Calculated properties

| formula | system | method | remark | C_Q(¹⁷O) [MHz] | quadrupolar asymmetry parameter η_Q |
|---|---|---|---|---|---|
| amorphous InGaZnO4 with a low mass density of 5.53 g cm⁻³ | O atom (bonded to 1 In and 2 Zn; 3.65 Å from the defect) at an O vacancy holding one H (charge +1; as H on metal; the missing O was bonded to 2 In, 1 Ga and 1 Zn; nearest metals Ga at 1.8 Å, In at 2.2 Å, In at 2.6 Å, Zn at 3.6 Å and Zn at 3.7 Å) | r2SCAN | such values missed their lab check; a learned potential made the glass; includes a lasting rearrangement of the glass | 6.52 | 0.14 |